{"compound": "Ca2GdYLi4Pb4", "space_group": "C2/m", "method": "HSE12s", "N(E) within ~0.4 eV of EF [states/eV per atom]": 0.340, "spin polarization near the Fermi level [%]": -3.45, "maximum atom-resolved spin moment [μB]": 7.197}
{"compound": "cubic cesium thallium manganese chloride (Cs₂TlMnCl₆)", "space_group": "Fm3̄m", "method": "DFT (r2SCAN)", "formation energy [eV atom⁻¹]": -1.76}
{"compound": "orthorhombic mercury zinc telluride (Hg₃Zn₂Te₅)", "space_group": "Imm2", "system": "(100) surface plane, 4.5 Å thick film", "method": "DFT (PBEsol)", "theoretical Eg (direct) [eV]": 1.638}
{"compound": "monoclinic MoS₂Te₂W", "space_group": "P2₁/m", "system": "Bi_Mo center, 1-in-4 replacement", "method": "optB88-vdW", "remark": "doubtful: it includes the strain energy of another functional's geometry", "substitution energy E_sub [eV]": 3.33}
{"compound": "trigonal Co₄Ge₂Ru₃Si₂", "space_group": "P3m1", "method": "DFT (PBEsol)", "N(E) within ~0.4 eV of EF [states/eV per atom]": 1.003, "spin polarization near the Fermi level [%]": -11.52, "maximum atom-resolved spin moment [μB]": 1.293}
{"compound": "monoclinic PbSSnTe (010)", "space_group": "Cm", "system": "8.6 Å thick film", "method": "DFT (LDA)", "theoretical bandgap [eV]": 0.83}
{"compound": "SbScSe", "system": "(110)-cut slab, slab thickness of about 11 Å, indexed in the ordered cell, Sc atoms nearest the surface replaced with Y", "method": "DFT (r2SCAN)", "work function φ [eV]": 3.33}
{"compound": "rhombohedral Cd₄STe₄Zn (112̄0)", "space_group": "R3m", "system": "8.9 Å thick film", "method": "vdW-DF2", "theoretical bandgap [eV]": 1.21}
{"compound": "hexagonal tin zinc selenide (SnZnSe₂)", "space_group": "P6₃mc", "method": "DFT (LDA)", "theoretical bandgap [eV]": 0.55}
{"compound": "tetragonal Nb₅Ir₄Rh intermetallic", "space_group": "P4/mmm", "system": "Pt_Rh center, 1-in-4 replacement", "method": "DFT (PBEsol)", "N(E) within ~0.4 eV of EF [states/eV per atom]": 0.793}
{"compound": "cubic HfPtNiIn intermetallic", "space_group": "F4̄3m", "system": "(110) surface plane, 4.5 Å thick film", "method": "hybrid DFT (HSE06)", "remark": "doubtful: it includes the strain energy of another functional's geometry", "E_surf [J m-2]": 1.47}
{"compound": "Sr3B2O6", "space_group": "R-3c", "system": "Ga substituting for B, 1 in 8", "method": "r2SCAN+D3(BJ)-ATM", "theoretical largest spacing between adjacent energy levels near the Fermi level [eV]": 4.507, "theoretical HOMO-LUMO gap [eV]": 4.507}
{"compound": "cubic TiCr₂ intermetallic", "space_group": "Fd3̄m", "system": "Ag_Ti center, 25% Ag substitution", "method": "DFT (r2SCAN)", "N(E) within ~0.4 eV of EF [states/eV per atom]": 0.968}
{"compound": "Au5Ag4Al", "space_group": "P4/mmm", "method": "DFT (r2SCAN)", "unit-cell edge length a [Å]": 2.970, "c-axis lattice parameter [Å]": 19.40}
{"compound": "Hf6InN", "space_group": "R-3", "method": "DFT (LDA)", "N(E) within ~0.2 eV of EF [states/eV per atom]": 0.838}
{"compound": "monoclinic As₃Cd₂SbSn₂", "space_group": "C2", "system": "neutral Sn_Sb center, 32-atom supercell", "method": "AM05", "theoretical HOMO-LUMO gap [eV]": 0.000}